DFT results

| formula | symmetry | theory | remark | result |
|---|---|---|---|---|
| FeMnSe2I | P2_1/m, monoclinic | r2SCAN+rVV10 | - | magnetic moment 0.00 μ_B/atom |
| ordered Sn0.375Ge0.625 | P2_1/m, monoclinic | DFT-r2SCAN | - | crystal density 5.47 g/cm3; energy relative to the most stable decomposition products 39 meV atom⁻¹; cohesion energy 3.61 eV/atom; total density of states (TDOS) at EF 0.01 per eV per atom |
| Ga5BaSi3 | P4/nmm, tetragonal | DFT-r2SCAN | - | crystal density 4.69 g/cm3; energy relative to the most stable decomposition products 168 meV atom⁻¹; cohesion energy 3.47 eV/atom; total density of states (TDOS) at EF 0.24 per eV per atom |
| W3Nb6Sr3NaTe3O36 | P-3m1, trigonal | DFT-r2SCAN | - | magnetic moment 0.00 μ_B/atom |
| Pa2GeS | I4_1/amd, tetragonal | DFT-r2SCAN | - | ΔEf -1.15 eV/atom |
| CoBaO2 | C2, monoclinic | DFT-r2SCAN | - | theoretical band gap Eg 0.58 eV |
| HoMn12 | I-4m2 | PBEsol+DMFT at 600 K with a fixed double counting | 4f levels left out; 4f moments left out | DMFT magnetic-ion character of the band-edge states (lesser of the two edge values, 0 if there is no gap or a broad band defines it) 0.00 %; DMFT average long-lived local moment per Mn atom 3.23 μB |
| SnMnMg2O6 | R3, rhombohedral | r2SCAN+U+rVV10 | - | theoretical min. direct gap 2.47 eV |
| Co3Si | I4/mcm, tetragonal | PBEsol+DMFT at 600 K with a fixed double counting | - | DMFT magnetic-ion character of the band-edge states (lesser of the two edge values, 0 if there is no gap or a broad band defines it) 0.00 % |
| MoO2 | P2_1/c, monoclinic | r2SCAN+rVV10 | - | magnetic moment 0.00 μ_B/atom |
| Hf3YN3 | R3m, rhombohedral | DFT-r2SCAN | - | ΔEf -1.68 eV/atom |
| Ru2AuAgSe5 | Pca2_1, orthorhombic | r2SCAN+rVV10 | - | ΔEf -0.32 eV/atom |